First-principles data

When the (001) surface plane of Ba₅Nb₂O₉(O₂) [C2/c] is calculated with DFT (r2SCAN), the surface energy is 0.62 J/m².
We ran DFT (LDA) on the (101̄1) surface plane of Ca₂Pd₆Si [R3̄m] and found that its surface energy is 1.53 J/m².
We ran r2SCAN+rVV10 on the (100) surface plane of Li₃TaTe₄ [P4̄3m] and found that its surface energy is 0.27 J/m².
When the (10-11) surface of Zn2GeTe4 [P-3m1] is calculated with r2SCAN+rVV10 (remark: perhaps lowered by a distortion), the surface energy is 0.17 J/m².
When the (110) surface plane of PdCr₂O₆ [P4₂/mnm] is calculated with DFT (r2SCAN), the surface energy is 0.98 J/m².
We ran DFT (r2SCAN) on the (112) surface plane of La₂ScGaO₆ [P2₁/c] and found that its surface energy is 1.20 J/m².
When the (201) surface plane of Ag₈Hg₃HfSn₃TcTe₈Se₈ [C2] is calculated with r2SCAN+rVV10 (remark: perhaps lowered by a distortion), the surface energy is 0.43 J/m².
When the (101) surface of Hf4InGaN2 [Pmmn] is calculated with DFT (r2SCAN), the surface energy is 1.59 J/m².
We ran DFT (r2SCAN) on the (201) surface plane of V₃Ge₅As [C2] and found that its surface energy is 1.02 J/m².
We ran DFT (r2SCAN) on the (101) surface plane of Fe₂CoPt [P4/mmm] and found that its surface energy is 2.22 J/m².
When the (112) surface of NbPtAl [Imma] is calculated with DFT (r2SCAN), the surface energy is 2.27 J/m².
We ran DFT (r2SCAN) on the (001) surface plane of VTcSi₄ [Cmmm] and found that its surface energy is 2.05 J/m².
We ran r2SCAN+rVV10 on the (012) surface plane of IrGe₄As₃ [P1] (remark: may be polar) and found that its surface energy is 1.23 J/m².
We ran DFT (r2SCAN) on the (101̄1) surface plane of SrMoN₂ [P6₃/mmc] and found that its surface energy is 1.07 J/m².
We ran DFT (r2SCAN) on the (111) surface plane of Be₁₉Sn₃Ge₂₀P₃₈ [P2] (remark: may be polar) and found that its surface energy is 1.06 J/m².
When the (0001) surface plane of MgB₂C₂ [R3̄c] is calculated with DFT (r2SCAN) (remark: may be polar), the surface energy is 1.36 J/m².